Calculated properties

With PET-OMAD-S (machine-learned potential), we obtain for RuRhAl2 (space group P4/mmm) a second-order elastic constant C44 of 119.4 GPa, a Poisson's ratio (Voigt–Reuss–Hill average) of 0.263, a vL (polycrystal) of 6.513 km/s, a transverse sound velocity vt of the polycrystalline aggregate of 3.694 km/s and a Debye temperature from elastic wave velocities of 519.0 K.
Calculations on Ta5Ni (space group P2/m) with SG4 yield a density of states within about 0.4 eV of the Fermi energy of 1.005 states/eV per atom.
With DFT (PBEsol), we obtain for Mo2AuC (space group R-3m) a density of states within about 0.2 eV of the Fermi energy of 0.634 states/eV per atom, a mean magnitude of the group velocity on the Fermi surface of 4.080 10⁵ m/s, a Voigt–Reuss–Hill shear modulus of 97.85 GPa, a Hill-averaged Young's modulus of 257.9 GPa, a second-order elastic constant C11 of 368.7 GPa and a second-order elastic constant C12 of 138.4 GPa.
Calculations on MgCdZn2TeSe3 (space group Cm) (applied [010]–[001] shear of +2.25%) with DFT (r2SCAN) yield a frequency of the lowest Γ-point optical mode (negative values denote imaginary frequencies) of 56.35 cm-1, a one-third of the trace of the high-frequency dielectric tensor of 6.126 and a directionally averaged long-wavelength refractive index of 2.475.
With DFT (r2SCAN), we obtain for ScAgGa (space group P-6m2) (uniaxial strain ε = +1.5% along [1-100]) a density of states within about 0.2 eV of the Fermi energy of 0.691 states/eV per atom, a mean magnitude of the group velocity on the Fermi surface of 4.358 10⁵ m/s, a strain energy per atom of 1.961 meV per atom and a σ (uniaxial, tension positive) of 2.239 GPa.
Calculations on Au2InAg2Sb (space group P-4m2) with PET-OMAD-S (machine-learned potential) yield a bulk modulus B0 of 85 GPa.
With HISS, we obtain for LuScAsTe (space group R3m) a computed band gap Eg of 0.00 eV.
With Stillinger-Weber (force field), we obtain for Cd5HgSSe5 (space group R3) a frequency of the lowest Γ-point optical mode (negative values denote imaginary frequencies) of 69.50 cm-1.